Calculated properties

Compound	Symmetry	Case	Theory	Remark	Surface formation energy [J/m2]
(010)-oriented KGeF₂Cl surface	P2₁/m	11.7 Å film	r²SCAN+D3(BJ)	-	0.23
(112̄0)-oriented Ag₄CuIn₃ surface	P3m1	6.1 Å film	GGA-PBEsol	-	0.70
Ca6Pt5Au	Immm	(001) surface, 14.7 Å film	r²SCAN	-	0.86
LaYInGa	P4mm	(110) surface, 13.0 Å film	r²SCAN	-	0.95
(100)-oriented BaMgAgGe₂ surface	I4̄m2	9.0 Å film	PET-OMAD-S (machine-learned potential)	-	0.83
(100)-oriented SrSbO₂Cl surface	Cmcm	11.3 Å film	SevenNet-0+D3(BJ) (machine-learned potential)	-	1.06
(100)-oriented Li₂MnTeO₆ surface	C2	4.7 Å film	SevenNet-0+D3(BJ) (machine-learned potential)	-	1.05
(001)-oriented MgPd₂As surface	Cmcm	10.8 Å film	mBEEF	doubtful: it includes the strain energy of another functional's geometry	1.24
(010)-oriented ordered InP₀.₈Sb₀.₂ surface	Cm	8.5 Å film	GGA-PBEsol	-	0.58
(112̄0)-oriented Sc₂NS surface	P6₃/mmc	6.6 Å film	r²SCAN	-	1.71
Ca2MgPd2	Immm	(100) surface, 6.5 Å film	mBEEF	doubtful: it includes the strain energy of another functional's geometry	0.93
(001)-oriented cadmium metagermanate surface	C2/c	10.5 Å film	mBEEF	doubtful: it includes the strain energy of another functional's geometry	0.76